PBEsol run on Ba2Zr2O5 in P4/mmm finished: formation energy from the elements = -3.09 eV per atom
LDA run on HfMgTi2Sb2 in I4mm (remark: doubtful: it includes the strain energy of another functional's geometry) finished: formation energy from the elements = -0.43 eV per atom
r²SCAN run on Sr2ScAgO6 in Fm-3m finished: formation energy from the elements = -2.21 eV per atom
HSE06 run on BaZnPb2 in I4/mmm (remark: doubtful: it includes the strain energy of another functional's geometry) finished: formation energy from the elements = -0.29 eV per atom